Calculated properties

rhombohedral Y₅N₄ (space group R3̄m, #166); r2SCAN+D3(BJ); lowest zone-center optical phonon frequency (negative if imaginary) 65.11 cm^-1
trigonal CsLaS₂O₈ (space group P3̄m1, #164); DFT (PBEsol); lowest zone-center optical phonon frequency (negative if imaginary) -34.26 cm^-1; direction-averaged optical dielectric constant 2.469; direction-averaged n(0) 1.571; birefringence (ne − no) -0.027
tetragonal BaAu₂BP (space group I4mm, #107); hybrid DFT (HSE06); lowest zone-center optical phonon frequency (negative if imaginary) 37.74 cm^-1
orthorhombic ordered Cs₀.₂₅K₀.₇₅Cl (space group Cmmm, #65), +3% biaxial strain in the (010) plane; hybrid DFT (HSE06); lowest zone-center optical phonon frequency (negative if imaginary) 45.20 cm^-1
rhombohedral MgAcGeBr (space group R3̄m, #166), at 0.5 GPa; r2SCAN+D3(BJ); lowest zone-center optical phonon frequency (negative if imaginary) 38.13 cm^-1
orthorhombic SrLuAgSe₃ (space group Cmcm, #63); PET-OMAD-S (machine-learned potential); lowest zone-center optical phonon frequency (negative if imaginary) 34.62 cm^-1
trigonal BaPtBiO₆ (space group P312, #149), +0.5% uniaxial strain along [11-20]; MACE-MPA-0 (machine-learned potential); lowest zone-center optical phonon frequency (negative if imaginary) 74.34 cm^-1
tetragonal NaLiIn₂Te₄ (space group I4̄, #82); r2SCAN+D3(BJ); lowest zone-center optical phonon frequency (negative if imaginary) 35.91 cm^-1; direction-averaged optical dielectric constant 6.005; direction-averaged n(0) 2.450
tetragonal Li₂RaPbSe₄ (space group I4̄2m, #121); DFT (PBEsol); lowest zone-center optical phonon frequency (negative if imaginary) 49.82 cm^-1
tetragonal Al₃P₂As (space group I4̄m2, #119); DFT (PBEsol); lowest zone-center optical phonon frequency (negative if imaginary) 101.4 cm^-1; direction-averaged optical dielectric constant 8.714; Tr(κL)/3 at 300 K 42.60 W m-1 K-1; κL perpendicular to c at 300 K 48.04 W m-1 K-1; mean phonon thermal conductivity κph at 300 K, excluding phonon-isotope scattering 42.60 W m-1 K-1; direction-averaged n(0) 2.952
monoclinic Zn₂HfO₄ (space group C2/m, #12), +1% biaxial strain in the (010) plane, other dimensions held; DFT (PBEsol); lowest zone-center optical phonon frequency (negative if imaginary) 82.85 cm^-1
tetragonal Ti₄PtLi (space group P4/mmm, #123), -1.6% biaxial strain in the (110) plane; PET-OMat-S (machine-learned potential); lowest zone-center optical phonon frequency (negative if imaginary) 102.6 cm^-1
KInS2 (space group P3m1); DFT (PBEsol); lowest zone-center optical phonon frequency (negative if imaginary) 64.64 cm^-1; direction-averaged optical dielectric constant 5.274; direction-averaged n(0) 2.296
monoclinic Ga₃Al₂As₃P₂ (space group Cm, #8), +0.75% shear strain between [001] and [010]; DFT (PBEsol); lowest zone-center optical phonon frequency (negative if imaginary) 68.55 cm^-1
monoclinic HfTeSe (space group C2/m, #12), at 6 GPa; r2SCAN+D3(BJ); lowest zone-center optical phonon frequency (negative if imaginary) 66.26 cm^-1
rhombohedral Cd₄ZnS₃Te₂ (space group R3m, #160); Stillinger-Weber (force field); lowest zone-center optical phonon frequency (negative if imaginary) 37.62 cm^-1
orthorhombic MgLaY (space group Cmcm, #63); DFT (PBEsol); lowest zone-center optical phonon frequency (negative if imaginary) 74.21 cm^-1; electron-phonon mass enhancement parameter λ 0.790; electronic mean free path at T = 300 K 2.206 nm
HfMn3P2 (space group I4mm), on the lattice of HfTi3P2; MACE-MPA-0 (machine-learned potential); lowest zone-center optical phonon frequency (negative if imaginary) 92.22 cm^-1
orthorhombic CN (space group Pnnm, #58), -0.5% uniaxial strain along [010]; optB88-vdW; lowest zone-center optical phonon frequency (negative if imaginary) 289.6 cm^-1
InAlP2 (space group I-42d), +3% biaxial strain in the (001) plane, other dimensions held; PET-OMat-S (machine-learned potential); lowest zone-center optical phonon frequency (negative if imaginary) 86.17 cm^-1
trigonal Ba₂TiMnSe₆ (space group P3̄m1, #164), +1.5% biaxial strain in the (0001) plane; DFT (PBEsol) (remark: not the ground state); lowest zone-center optical phonon frequency (negative if imaginary) -42.23 cm^-1
MgYLu2O (space group P4/mmm); MACE-MPA-0 (machine-learned potential); lowest zone-center optical phonon frequency (negative if imaginary) 81.35 cm^-1
B2 CoFe, -2.4% biaxial strain in the (110) plane; MEAM (force field); lowest zone-center optical phonon frequency (negative if imaginary) 275.6 cm^-1
tetragonal AgCuIn₄ (space group P4/mmm, #123); hybrid DFT (HSE06); lowest zone-center optical phonon frequency (negative if imaginary) 65.62 cm^-1